compound	space group	theory	E_onset (direct absorption, α = 1/μm) [eV]	theoretical absorption threshold measured from the band-gap energy [eV]	E_onset (direct absorption, α = 10/μm) [eV]	optical absorption coefficient for vertical transitions at a wavelength of 589 nm [per μm]	theoretical maximum power conversion efficiency of a 0.5 μm thick solar cell from direct absorption [%]
monoclinic RbK2InI4	P2/m, No. 10	r2SCAN+rVV10 shifted to the HSE06 gap	3.70	0.06	4.09	0.00	0.5